First-principles data

[r²SCAN+rVV10] La2MgTiO6 (space group P21/c), (010) surface: surface energy γ = 1.5 J m⁻²
[r²SCAN+rVV10] BaSr3Bi2O (space group I4mm), (001) surface: surface energy γ = 0.5 J m⁻²